Calculated properties

| Compound | Space group | System | Functional | Remark | Vertical emission energy for radiative capture of an electron by the defect in charge state -1 [eV] | E_abs for electron photoemission to the conduction band from q = -2 (vertical) [eV] |
|---|---|---|---|---|---|---|
| monoclinic HfO2 | P21/c | Pd on Hf's site, net spin 1 μB at charge -1 and 0 μB at charge -2, in a metastable form at charge -1 | r2SCAN | a lower electronic state was found; such energies were too low in their lab check | 1.44 | 4.01 |